Within PET-OMat-S (machine-learned potential), MoSiC2 (space group P6_3mc, hexagonal) is found to have a shear modulus (VRH average) of 70.92 GPa, a Hill Young's modulus EH of 190.5 GPa, an elastic stiffness c11 of 283.1 GPa, an elastic stiffness c12 of 155.9 GPa, an elastic stiffness c13 of 137.2 GPa and an elastic stiffness c33 of 408.2 GPa. Within PET-MAD-S 1.6 (machine-learned potential), ZrTiSi2 (space group Pmn2_1, orthorhombic) is found to have a shear modulus (VRH average) of 91.01 GPa and a Hill Young's modulus EH of 222.0 GPa. Within PET-OMAD-S (machine-learned potential), Mg6AsP2Br3 (space group R32, rhombohedral) is found to have a shear modulus (VRH average) of 15.36 GPa, a Hill Young's modulus EH of 41.31 GPa, a highest Γ-point phonon frequency of the simulation cell of 295.6 cm⁻¹, a mixing enthalpy with respect to P-6m2 Mg2PBr and P-6m2 Mg2AsBr of -0.962 meV/atom and a Poisson's ratio (Voigt–Reuss–Hill average) of 0.345. Ag6SbAsO8 (space group P23, cubic) was studied in SevenNet-0 (machine-learned potential), where its shear modulus (VRH average) equals 10.20 GPa, its Hill Young's modulus EH equals 29.20 GPa, its highest Γ-point phonon frequency of the simulation cell equals 683.6 cm⁻¹, its mixing enthalpy with respect to P-43n Ag3AsO4 and P-43n Ag3SbO4 equals 1.181 meV/atom, its Poisson's ratio (Voigt–Reuss–Hill average) equals 0.431 and its speed of sound (longitudinal, polycrystalline) equals 3.602 km s⁻¹.